DFT results

Within r2SCAN+rVV10, a 2D sheet of HfNbSe2Te2 in P2/m (2 layers) is found to have a DOS within ~0.2 eV of E_F of 0.521 states/eV per atom. the (001) Ni3Mg4 surface in C2/m (10.7 Å film) was studied in AM05, where its DOS within ~0.2 eV of E_F equals 0.709 states/eV per atom. the (001) VTa2C3 surface in Immm (14.0 Å film) was studied in GGA-PBE, where its DOS within ~0.2 eV of E_F equals 0.571 states/eV per atom. the (11-20) ordered Hf0.5Zr0.5 surface in P-6m2 (12.9 Å film) was studied in r2SCAN+rVV10 (remark: doubtful), where its DOS within ~0.2 eV of E_F equals 0.724 states/eV per atom.